Computed values

[PBEsol] Si: the Si(001) surface with 3 O added, structure ad2bbe: ΔE vs. initial structure = 0.30 eV
[PBEsol] TiN: the TiN(001) surface with 1 Cl and 2 O added, and 1 N removed, structure 650104: ΔE vs. initial structure = 2.22 eV
[PBEsol] SiC: 4H-SiC with 2 N and 1 H added, and 3 C removed, in charge state +1, structure 9d64c2: ΔE vs. initial structure = -2.30 eV
[DFT (r2SCAN)] HfO2: polar orthorhombic HfO2 with 1 C and 3 Si added, and 3 Hf removed, structure dd4fb5: ΔE vs. initial structure = -1.66 eV
[PBEsol] AlN: AlN with 2 B and 1 Si added, and 2 Al removed, in charge state +2, structure 9d1e8d: ΔE vs. initial structure = -0.41 eV
[DFT (r2SCAN)] MoS2: monolayer MoS2 with 2 Ni and 1 Re added, and 1 Mo and 1 S removed, structure 88ca0f: ΔE vs. initial structure = 0.01 eV
[PBEsol] GaN: the GaN(10−10) surface with 2 O and 1 H added, and 1 N removed, structure 45a5d5: ΔE vs. initial structure = -0.25 eV
[PBEsol] SiO2: α-quartz with 1 N and 1 O added, structure a632a4: ΔE vs. initial structure = 0.29 eV
[PBEsol] MgO: MgO with 1 C and 2 H added, and 1 Mg removed, in charge state +2, structure 3c30a8: ΔE vs. initial structure = -5.62 eV
[DFT (r2SCAN)] Ru: the Ru(0001) surface with 1 O, 2 Ru and 1 H added, structure 6e605e: ΔE vs. initial structure = 0.06 eV
[PBEsol] BN: monolayer hexagonal BN with 1 Al and 4 C added, and 1 B removed, structure dc8e2a: ΔE vs. initial structure = 1.90 eV